crystal & space group & case & functional & remark & result \\
\hline
NbP2 & C2/m & - & DFT (PBEsol) & without LO-TO splitting & highest Γ-point phonon frequency 436 cm^-1 \\
In3AsS3 & Cm & under uniaxial strain of +1.5% in the [001] direction & r2SCAN meta-GGA & - & volume 28.4 Å3/atom \\
RbKCaSnO4 & P2/m & - & r2SCAN+D3(BJ) & - & ΔH_f -2.19 eV/atom \\
ordered CdS0.5Te0.5 & I-42d & - & DFT-LDA & without LO-TO splitting & highest Γ-point phonon frequency 299 cm^-1 \\
ordered ZnSe0.5Te0.5 & I-42d & - & PET-OMAD-S (machine-learned potential) & - & ΔH_f -0.53 eV/atom \\
Mg2PdSi2 & P4/mbm & - & r2SCAN+SOC & - & volume 16.7 Å3/atom \\
MgHfNiZn & F-43m & - & DFT-LDA & - & elastic modulus C44 77.69 GPa; Poisson's ratio (Hill) 0.308; v_L (polycrystal) 4.736 km/s; S-wave velocity of the polycrystalline material 2.496 km/s; Debye temperature from elastic constants 337.3 K \\
AgPdIn2Bi2 & F222 & - & HSE06 hybrid DFT & - & volume 23.6 Å3/atom \\